Calculated properties

Compound, Symmetry, Method, Result
rhombohedral InFeF6, No. 148, r2SCAN+U, number of 3d electrons per iron atom in filled states 5.5; DOS-weighted average of E − E_VBM over occupied Fe 3d states -5.06 eV; number of 5s electrons per indium atom in filled states 0.4; DOS-weighted average of E − E_VBM over occupied In 5s states -4.91 eV; number of 5p electrons per indium atom in filled states 0.5; DOS-weighted average of E − E_VBM over occupied In 5p states -3.09 eV
monoclinic Ag4Mg7Ca3, No. 12, r²SCAN, L* value 93; a* coordinate in CIELAB color space -1; yellowness (b*) 6; chroma C* 6
monoclinic HfPtLi4O6, No. 5, HSE06, computed energy gap 4.08 eV
tetragonal AlAg4Y5, No. 123, r²SCAN, DOS(E_F) 0.54 per eV per atom